Computed values

Q: What does r2SCAN give for LiBe(SO<sub>4</sub>)F (P2<sub>1</sub>, No. 4)?
A: The magnetic moment is 0.00 μ_B/atom.